{"formula": "Sb3AsTe6", "sg": "P2_1/m", "xc": "r²SCAN+rVV10", "crystallographic density Dx [g/cm3]": 5.96, "energy relative to competing phases [meV per atom]": 42, "cohesive energy (E_coh) [eV atom⁻¹]": 2.70}
{"formula": "Mg3RhIn intermetallic", "sg": "Cmcm", "case": "(011) surface plane", "xc": "DFT-r2SCAN", "surface energy [J/m2]": 1.1}
{"formula": "titanium tin oxide Ti3SnO8", "sg": "Cmmm", "xc": "DFT-HSE06", "enthalpy of formation [eV atom⁻¹]": -2.8}
{"formula": "Mg6Ge2Si", "sg": "Immm", "xc": "DFT-HSE06", "theoretical electronic band gap [eV]": 0.5}
{"formula": "thulium niobium silicide TmNbSi", "sg": "P4/nmm", "xc": "DFT-r2SCAN", "crystallographic density Dx [g/cm3]": 7.98, "energy relative to competing phases [meV per atom]": -33, "DOS at the Fermi level [per eV per atom]": 0.39}
{"formula": "SrLaPd intermetallic", "sg": "Cmcm", "xc": "r²SCAN+rVV10", "crystallographic density Dx [g/cm3]": 5.34, "energy relative to competing phases [meV per atom]": 42, "cohesive energy (E_coh) [eV atom⁻¹]": 4.03, "DOS at the Fermi level [per eV per atom]": 0.88}
{"formula": "Ca3Pd2Pb2", "sg": "Pbcm", "xc": "r²SCAN, intrinsic part, bands filled at 300 K", "spin Hall conductivity (r2SCAN) [ħ/e S/cm]": 170, "SHC for spin along the spin-current direction (r2SCAN) [ħ/e S/cm]": 264}
{"formula": "potassium barium arsenide KBa2As5", "sg": "Cmc2_1", "xc": "r²SCAN+rVV10", "elastic shear modulus [GPa]": 17, "Young modulus [GPa]": 44}